Simulation summary

r²SCAN on HSE06 geometries predicts that Be on Ga's site next to Ca on Ga's site in beta-Ga2O3 [C2/m] (charge -1, spin 1/2, on the Ga site with 4 O at a mean 1.84 Å and the Ga site with 6 O at a mean 2.00 Å, about C1 symmetry, nucleus: Be with 4 O at 1.63 to 1.73 Å, part of the defect, 1.73 Å from the atom with the most spin) has an isotropic hyperfine coupling constant for ⁹Be of 4.17 MHz, an axial hyperfine constant (A∥ − a$_{iso}$)/2 of the ⁹Be nucleus of -1.20 MHz, an e²qQ/h (⁹Be) of 0.63 MHz and a Voronoi spin population of the atom of -0.009 electrons.

r²SCAN+rVV10 gives Zn-Si co-doped wurtzite Al$_{0.67}$Sc$_{0.33}$N with 8.33% Zn and 8.33% Si on the cation sites (stress-free, one quasi-random Al24Sc16Si4Zn4N48 cell, lowest unconstrained path found for polarization reversal in 48 formula units) (remark: not checked against measurements) a transition-state energy for polarization switching, relative to the initial polar state of 63.0 meV per formula unit.

r2SCAN gives Te-doped GaP (F-43m, 7.7×10²⁰ cm⁻³, 3.12% of P sites substituted) (periodic array of neutral dopants, at the undoped r2SCAN lattice, no spin-orbit coupling) (remark: not checked against measurements) a VBM shift upon doping, with host-core alignment of -0.031 eV, a Bloch spectral weight of the VB edge of 99 %, a Te contribution to the valence band maximum of 3.4 %, a CBM energy of the doped crystal relative to the pristine CBM, after alignment at the host cores of -0.069 eV, an unfolded weight at the conduction band edge E$_{c}$ of 94 % and a tellurium character of the conduction band edge of 2.7 %.

transition-state theory on r²SCAN+rVV10 with RPBE's prefactor predicts that a single Hf adatom at a close-packed step of fcc Co(100) (remark: this method missed its lab check on barriers; the adatom is metastable, as it's lower once it enters or rearranges the surface; only a scale, as the barrier is under 3 kT) has an edge-diffusion jump rate per path along the base of the step at 400 °C of 6.5e+10 s⁻¹.

transition-state theory on HSE06-D3(BJ)//r²SCAN+rVV10 with a ωB97M-V cluster correction gives the reaction O-H* + Si(OMe)4 → O-Si(OMe)3* + MeOH (first ligand exchange) on (101) face of α-cristobalite (SiO$_{2}$) bearing 4.9 single silanols (≡Si–OH) per square nanometre (1.63 nm² cell) (remark: r2SCAN+rVV10 missed its lab check on barriers; a higher saddle may lie on the way) a log10(k/s⁻¹) from the adsorbed state at 100 °C of -3.4, a log10(k/s⁻¹) from the adsorbed state at 200 °C of -0.2, a log10(k/s⁻¹) from the adsorbed state at 300 °C of 1.8 and a log10(k/s⁻¹) from the adsorbed state at 400 °C of 3.3.

a mean-field microkinetic model on rev-vdW-DF2 (worse than guessing on published processes) predicts that thermal ALD of NiAl on Al-terminated NiAl(100) from Ni(dmap)2, then AlH3(N(CH3)3) (doses: 10 Pa for 2 s then 100 Pa for 10 s, with 5 s purges, dmap: 1-dimethylamino-2-propoxide) (remark: this model missed its lab check; growth from the precursor alone may be false; the precursor already loosens a ligand as it lands; the model has no sink for the precursor's carbon, so any that stays limits growth; saturation is unsure, as dense layers rebuild the surface; by-products leave only because the model's crowding weakens their binding; unlimited, CVD-like growth from an endless supply of gas, off the film's composition, with solid C favoured) has a net growth per cycle (GPC) of Al at 300 °C of 1e+07 atoms/nm² and a net growth per cycle (GPC) of Ni at 300 °C of 44000 atoms/nm².

RPBE on r²SCAN geometries predicts that Sn at an Ta site in a-Ta$_{4}$N (mean over sites) (remark: not checked against measurements; a learned potential made the glass) has a substitutional formation energy referenced to bulk Sn and bulk Ta of 1.38 eV.

r²SCAN+rVV10 predicts that a free-standing (100) film of 8 cation layers cut from tetragonal (P42/nmc) ZrO2 (indexed on a 3.6 × 3.6 × 5.2 Å cell, with 3 × (O added as a peroxide) on each face per 37 Å² cell) (remark: not checked against measurements; it may have no barrier to the lower form; only metastable) has an interlayer separation Δz between cation planes 7 and 8 (plane 1 on the higher-vacuum-level side) of 1.738 angstrom.

B3LYP-D4/C-PCM predicts that Zr–O bond cleavage in ZrF$_{3}$-OZr(OH)$_{3}$ (a cluster model of ZrO$_{2}$) by HF together with H$_{3}$O⁺ in aqueous solution (3 further explicit waters, etchant at 1 mol/L, its parts already together, a path on which the metal first binds the new group) (remark: this method missed its lab check; the metal has fewer neighbors than in many solids, so may react far more easily than its film; the metal may hold too few waters; ωB97M-V's barriers on metals are below measured ones; forms with a further bridge, which can be much lower, were left out) has a G(top) − G(bottom) at 25 °C for the two points that set the ωB97M-V barrier of 48.9 kJ mol⁻¹.

transition-state theory on r²SCAN+rVV10 gives the reaction Si-O + H2S → Si-SH + H-O of one molecule with one Si-O bond in organosilicate glass (SiCOH) with 25% of the bridging O atoms replaced by CH$_{2}$ (Si$_{32}$C$_{16}$O$_{48}$H$_{32}$ supercell) (at one 1.63 Å bond picked as typical, with the attacked Si bonded to 4 O, and the leaving O to 2 Si at an angle of 144° to the bond) (remark: not checked against measurements; the glass is a bond-switching model; no tunnelling or back reaction) a log10 of the attempt frequency in s⁻¹ at 900 °C, including the zero-point energy factor of 10.0.

HSE06 predicts that the copper–silicon complex ($\mathrm{Cu_{i}}$–$\mathrm{Si_{Hf}}$) in baddeleyite-type hafnia (charge 0, spin 1/2, about C1 symmetry, nucleus: Cu with 5 O at 2.02 to 2.23 Å, 1 Si at 2.16 Å and 2 Hf at 2.71 to 2.81 Å, part of the defect and with the most spin) (remark: transition-metal guests' couplings missed their lab check; the orbital term is left out, and may be large) has a ⁶³Cu anisotropic hyperfine constant b (A∥ = a + 2b) of 172 MHz.

HSE06 gives the yttrium–tantalum complex ($\mathrm{Y_{Zr}}$–$\mathrm{Ta_{Hf}}$) in HZO (HfZrO$_{4}$) [Pc] (polar orthorhombic phase, Hf and Zr in alternate (001) planes, charge -1, spin 1/2, about C1 symmetry, nucleus: Y with 7 O at 2.19 to 2.37 Å, part of the defect, 3.71 Å from the atom with the most spin) (remark: hardly checked against measurements for such a metal; the isotropic part lacks core polarization) a ⁸⁹Y isotropic hyperfine coupling constant of -0.07 MHz and a ⁸⁹Y dipolar hyperfine coupling constant T (A∥ = A$_{iso}$ + 2T) of -0.09 MHz.

ωB97X-D3(BJ) gives the gas-phase reaction Hf(CH3O)(MeCp)2(CH3) + SiH(NH2)3 → HfH(MeCp)2(CH3) + Si(NH2)3(OCH3) (second reactant: a molecular model of a hydride on nitride; surface modeled: silicon nitride) a newly formed Hf–H bond distance in product 1 of 1.86 angstrom, a Mayer bond order between the newly bonded Hf and H atoms in the first product of 0.96, a Hirshfeld charge of Hf in the first product of 0.47 e, a r_Si–O (new bond in product 2) of 1.65 angstrom, a Mayer bond order (MBO) of the newly formed Si–O bond in the second product of 1.14 and a Hirshfeld atomic charge of Si in the second reaction product of 0.49 e.

ωB97X-D3(BJ) gives gaseous Sn(OEt)4 (name: tetraethoxotin) a distance between the central Sn atom and a coordinating O atom of 1.942 angstrom, a min ∠O-Sn-O of 106 deg and a widest angle at tin between two Sn–O bonds of 117 deg.

RPBE gives a lone F ad-atom on Au(111) (remark: not checked against measurements) an adsorption energy relative to the free atom (negative = bound) of -2.677 eV.

r2SCAN gives a free-standing 1.04 nm diameter [110] nanowire of TaC [Fm-3m] (24 atoms per repeat, as Ta12C12) (remark: this method missed its lab check on elements' work functions) an electron work function of 4.61 eV.

r²SCAN+rVV10 with HSE06 band edges gives F on As's site in Al4Sb3As [P-43m] (an ordered alloy) (remark: a charge may not be stable; a further charge may be stable) a lowest stable charge state of -2 e.

binary-encounter-Bethe (BEB) theory on G0W0 levels//ωB97X-D3(BJ) gives gaseous HfF3(OH) (name: trifluoro(hydroxo)hafnium) (remark: not checked against measurements) a ⟨σ$_{ion}$ v⟩ for Maxwellian electrons at kT_e = 2 eV of 4.1e-17 m³/s, a ⟨σ$_{ion}$ v⟩ for Maxwellian electrons at kT_e = 3 eV of 6e-16 m³/s, a ⟨σ$_{ion}$ v⟩ for Maxwellian electrons at kT_e = 5 eV of 6e-15 m³/s and a ⟨σ$_{ion}$ v⟩ for Maxwellian electrons at kT_e = 10 eV of 4.3e-14 m³/s.

r2SCAN gives the L12 Al3Sc(111) / 4 atomic planes of Mo2N (fcc metal with ordered N in half of its octahedral holes)(001) / L12 Al3Sc(111) junction (listed from the bottom up, matched at 3:5:3 surface cells, strained by up to 2.6%, close-packed rows parallel, the two leads twinned) (remark: an idealized interface) a net Bader charge per unit area of the lower Al$_{3}$Sc of 3.9 e/nm², a Bader charge per area on the Mo$_{2}$N (positive = electron deficit) of -7.8 e/nm² and a net areal Bader charge of the upper Al$_{3}$Sc layer of 3.9 e/nm².

TASK on r²SCAN geometries gives Be-doped BAs (F-43m, 3.12% of B sites substituted, 1.1×10²¹ cm⁻³) (periodic array of neutral dopants, at the undoped r2SCAN lattice, no spin-orbit coupling) (remark: the same calculation in HSE06 missed its lab check) a m*$_{h}$,opt of 0.316 m_0 and an unscreened free-carrier plasma energy of 2.23 eV.

LAK on r²SCAN geometries gives a Ga atom (bonded to 4 O; 2.93 Å from the defect) at an O vacancy holding two H (charge +2; as one H on metal and a hydroxyl; the missing O was bonded to 1 In, 1 Ga and 1 Zn; nearest metals Ga at 1.7 Å, In at 2.3 Å, Zn at 2.4 Å, In at 3.3 Å and Zn at 3.4 Å) in amorphous multicomponent oxide with In, Ga and Zn cations in a mole ratio of 2:1:2 (remark: such values missed their lab check; a learned potential made the glass; the sign means little, as η is near 1) a C_Q (e²qQ/h) of ⁷¹Ga of 12.2 MHz.

PBE0-D3(BJ)//ωB97X-D3(BJ) predicts that e + WCl$_{5}$(pyridine) → WCl$_{4}$(pyridine) + Cl⁻ (dissociative attachment, gas phase) (py: pyridine) (remark: not checked against measurements) has a thermodynamic threshold energy at 0 K of -0.74 eV.

r2SCAN predicts that Zn at the Σ5 (001) twist grain boundary in fcc Ir (substituting for Ir 1.2 Å from the boundary plane, one solute atom per 0.74 nm²) (remark: this method missed its lab check) has a segregation energy relative to a substitutional site in bulk Ir (negative = favorable segregation) of -0.30 eV.

RPBE//rev-vdW-DF2 predicts that the reaction Ni(EtCp)2* → Ni(cyclo[C(CHCH3)CHCHCHCH])(EtCp)* + H* on Ni/Si-terminated NiSi(111) precovered with 1.3 (EtCp) per nm² (1.54 nm² cell) has a forward barrier E$_{a}$,fwd, referenced to the adsorbed reactant of 0.76 eV and a reverse barrier referenced to the products adsorbed separately of 0.91 eV.

B3LYP-D4/C-PCM predicts that the first transition state (TS1) along the pathway by which HCl breaks the In–N bond of InF$_{2}$(H$_{2}$O)-NHIn(OH)$_{2}$(H$_{2}$O) (a cluster representing InN) in water (3 further explicit waters, etchant at 1 mol/L, its parts already together, a path on which the metal first binds the new group; at this point: In-Cl forms) has a length of the In–N bond to the leaving group of 2.171 angstrom, a magnitude of the imaginary frequency ν‡ of 43 cm⁻¹, an incipient In–Cl bond length of 2.905 angstrom and an angle between the forming bond and the leaving-group bond of 83 deg.

r2SCAN predicts that the hydrogen–nitrogen complex ($\mathrm{H_{i}}$–$\mathrm{N_{As}}$) in ZB gallium(III) arsenide (charge 0, C3v symmetry, local vibrational mode: the 2nd highest of 4, a bend or wag of H across its bond to N, 2-fold degenerate) has a fraction of the mode's kinetic energy localized on the defect's H atom of 0.95 and a fraction of the mode's kinetic energy localized on the defect's N atom of 0.05.

RPBE//rev-vdW-DF2 gives the reaction HCOOH* → HCO* + OH* on Rh(111) precovered with 2.5 Me-amd per nm² (1.57 nm² cell, Me-amd: N,N'-dimethylacetamidinate) (remark: not checked against measurements) a reaction energy E$_{rxn}$, non-interacting separate adsorbates of 0.51 eV.

r2SCAN predicts that a Ga atom (bonded to 4 O; 3.79 Å from the defect) at an O vacancy holding two H (charge 0; as two H on metals; the missing O was bonded to 2 Ga and 1 Zn; nearest metals Ga at 1.8 Å, Ga at 2.1 Å, Zn at 2.1 Å, Ga at 3.5 Å and Zn at 3.7 Å) in amorphous Ga-Zn oxide (Ga:Zn = 1:1) (remark: such values missed their lab check; a learned potential made the glass) has a C_Q (e²qQ/h) of ⁷¹Ga of 21.2 MHz and an EFG asymmetry parameter η of 0.85.

r2SCAN gives ZnTe [F-43m] (in shear on (111) along [11-2], other stresses relaxed) a deformation energy (1.4% strain in shear) of 0.3 meV/atom, a deformation energy (3.5% strain in shear) of 2.1 meV/atom, a deformation energy (7% strain in shear) of 8.1 meV/atom, a deformation energy (10.5% strain in shear) of 17.5 meV/atom, a deformation energy (14% strain in shear) of 29.8 meV/atom and a deformation energy (17.5% strain in shear) of 44.6 meV/atom.

ωB97M-V//r²SCAN+rVV10 predicts that BCl3 adsorbed on Si(100)-(2×1), with one Br on each dimer atom (coverage 0.85 per nm², intact) (remark: not checked against measurements) has an adsorption energy (negative if bound) of -0.32 eV.

r²SCAN+rVV10 gives the reaction C2H5* → H* + C2H4(g) (β-hydride elimination; the group's β H atom goes to a surface As atom that is three or more bonds from its site) at two bonded surface atoms (In-C2H5 and bare As) on InAs (110) surface, otherwise clean (1.57 nm² cell) (remark: not checked against measurements) a barrier height with respect to the start of the path of 1.34 eV and an E$_{b}$,rev referenced to the adsorbed products of 0.82 eV.

r²SCAN+rVV10 gives the reaction Si-O + H2S → Si-SH + H-O of one molecule with one Si-O bond in BPSG dielectric containing three boron and two phosphorus atoms per 14 silicon atoms (represented by Si$_{28}$B$_{6}$P$_{4}$O$_{75}$) (mean over 3 typical bonds) (remark: barely checked against measurements; the glass is a bond-switching model; probably about 0.2 eV too low, to judge by coupled cluster on molecules) a TS energy (relative to the isolated molecule and bare glass) of 2.18 eV and an activation barrier ΔE‡ referenced to the molecule's most stable precursor state at the bond of 2.01 eV.